At the PBEsol level, ZrHfN2 (space group P-6m2) ((10-10) in-plane biaxial strain of +2.25%) shows an electronic DOS in a window of about ±0.2 eV centered on the Fermi energy of 0.282 states/eV per atom, a ΔE vs. the undeformed cell of 20.21 meV/atom and a mean biaxial stress (tension positive) of 12.14 GPa.

At the LDA level, HfZrV2Si4 (space group Pmm2) shows an electronic DOS in a window of about ±0.2 eV centered on the Fermi energy of 0.512 states/eV per atom.

At the PBE level, a 2D form of ScBiSe2Te shows an ionization potential (IP) of 5.9 eV.

According to PBEsol, TiHfPb2O6 (space group P4/mmm) has an E_f of -2.5 eV atom⁻¹.

At the PBE level, indium(III) phosphide ((001) in-plane biaxial strain of -2%) shows a calculated density of 4.654 g/cc, a ⟨dNN⟩ of 2.567 angstrom, a smallest first-neighbour distance of phosphorus of 2.567 angstrom, a longest P–neighbour distance in the first coordination sphere of 2.567 angstrom and a strain along the (001) plane normal of 2.080 %. As measured, unstrained InP (F-43m) has a density of 4.787 g/cm³ (300 K).

According to PBEsol, ScSbO4 (space group I-4) has a calculated density of 2.429 g/cc, a ⟨dNN⟩ of 1.890 angstrom, an a-axis lattice constant of 6.022 angstrom, a c-axis length of 8.697 angstrom and a mean bond length between the Sb site and its 4 nearest neighbours of 1.877 angstrom.

At the PBEsol level, Nb2Al2Sr3BaO12 (space group I4mm) shows a mean atomic volume of 12 A^3/atom.

At the WC level, Ni2PdPt (space group C2/m) (+2% [100] uniaxial strain) shows a magnetic moment per atom of 0.5 μ_B/atom.

At the PBE level, Ge2ZrTiO8 (space group P2) ((001)-plane biaxial strain: +1.5%, cell clamped out of plane) shows an electron band mass of 1.85 mₑ.

At the PET-OMat-S (machine-learned potential) level, Zn5S4Se (space group I-4m2) shows a mean atomic volume of 21 A^3/atom.

According to PBE+D3(BJ), CdSn5O6 (space group Pmm2) (remark: doubtful) has an electronic DOS in a window of about ±0.4 eV centered on the Fermi energy of 0.128 states/eV per atom.

According to rVV10, Ga4SeTe5 (space group Cm) has a mean atomic volume of 29 A^3/atom.